r2SCAN+rVV10 run on TlSrSe2 (R-3m), no spin finished: cell volume per atom = 29.4 Å³/atom
DFT-r2SCAN run on Cd2SiS4 (I-4) finished: cell volume per atom = 23.2 Å³/atom
r2SCAN+D4 run on LiYBr (R-3m) finished: cell volume per atom = 26.7 Å³/atom
DFT-PBE run on Cs2TlPb2 (C2/c) finished: cell volume per atom = 55.9 Å³/atom